crystal  symmetry  system  functional  remark  result
HfZr<sub>7</sub>N<sub>8</sub>  P-6m2  C-on-N substitution (site 2 of 4), C doping level: 4.17%  DFT-PBEsol  -  DOS within ~0.4 eV of E<sub>F</sub> 0.265 states/eV per atom
AgNbSe3  Cmcm  (100) surface, film thickness 6.9 Å  DFT-HSE06  doubtful: it includes the strain energy of another functional's geometry  specific surface energy 0.6 J m⁻²
MoPd7  I4/mmm  -  DFT-r2SCAN  -  unit-cell parameter a 3.919 Å; lattice parameter c 15.51 Å; mass per unit volume 11.72 g/cc; mean NN distance 2.723 Å; shortest interatomic distance 2.707 Å
ZnMoN2  P63mc  (11-20) surface, 4.3 Å film  PET-OMat-S (machine-learned potential)  -  specific surface energy 1.8 J m⁻²
vanadium (V)  -  thin film exposing the (111) face, thickness ≈ 8 Å, Ti substituted for the outermost V  rVV10+SOC  -  electron work function 3.4 eV
Ca<sub>2</sub>Au<sub>2</sub>PSb  P3m1  -  DFT-r2SCAN  doubtful: it includes the strain energy of another functional's geometry  enthalpy of formation -0.9 eV atom⁻¹
GeSc<sub>2</sub>Te<sub>4</sub>  R3m  P-on-Te substitution (site 1 of 4), P doping level: 25%  r²SCAN+rVV10  -  DOS within ~0.4 eV of E<sub>F</sub> 0.242 states/eV per atom
TaNiCu(11-20) surface  P-6m2  10.3 Å thick  rMS-RPBEl  -  DOS within ~0.2 eV of E<sub>F</sub> 0.894 states/eV per atom
In<sub>2</sub>Al<sub>2</sub>P<sub>3</sub>Sb  R3m  Sn-on-Sb substitution, substitution level 1/4  DFT-r2SCAN  -  substitutional energy 0.5 eV
RhSn  P6<sub>3</sub>/mmc  -  r²SCAN+SOC  doubtful: it includes the strain energy of another functional's geometry  enthalpy of formation -0.5 eV atom⁻¹
Sc6SiSe5  C2/m  -  DFT-HSE06  -  DOS within ~0.4 eV of E<sub>F</sub> 0.371 states/eV per atom
La3BiS2  P-3m1  -  DFT-r2SCAN  -  DOS within ~0.2 eV of E<sub>F</sub> 0.474 states/eV per atom